Simulation summary

formula, space group, functional, result
SrV4O9, P4/n, r2SCAN+U, maximum integrated spin magnetization within an atomic sphere 0.70 μ_B; mean spin-splitting energy over the uppermost 1 eV of the occupied bands 0.024 eV; average spin splitting within 1 eV above the conduction band minimum 0.024 eV; energy by which the best altermagnetic configuration is favored over the best non-altermagnetic one -0.1 meV per magnetic atom
MgTaCoIr, F-43m, r²SCAN, maximum integrated spin magnetization within an atomic sphere 1.51 μ_B
Rb3FeO3, C2/m, r2SCAN+U, maximum integrated spin magnetization within an atomic sphere 3.66 μ_B
Na3Li2Co3N3, P-62m, r²SCAN, maximum integrated spin magnetization within an atomic sphere 1.64 μ_B
Co2(CO3)Cl2, P21/m, r2SCAN+U+rVV10, maximum integrated spin magnetization within an atomic sphere 2.58 μ_B; energy by which the best altermagnetic configuration is favored over the best non-altermagnetic one -7.0 meV per magnetic atom
CsRb2MnBr5, I4/mcm, r2SCAN+U+rVV10, maximum integrated spin magnetization within an atomic sphere 4.40 μ_B
TiTa2O6, C2/m, r2SCAN+U, maximum integrated spin magnetization within an atomic sphere 1.12 μ_B
CoRh4Ge2, R-3m, r²SCAN, maximum integrated spin magnetization within an atomic sphere 1.95 μ_B
CoIr, P4/mmm, r²SCAN, maximum integrated spin magnetization within an atomic sphere 1.99 μ_B
Cr4SiSe8, F-43m, r²SCAN, maximum integrated spin magnetization within an atomic sphere 2.90 μ_B; energy by which the best altermagnetic configuration is favored over the best non-altermagnetic one -53 meV per magnetic atom
Li4CrTaO6, C2, r2SCAN+U, maximum integrated spin magnetization within an atomic sphere 2.42 μ_B
K2MnI2Cl2, C2/m, r2SCAN+U+rVV10, maximum integrated spin magnetization within an atomic sphere 4.37 μ_B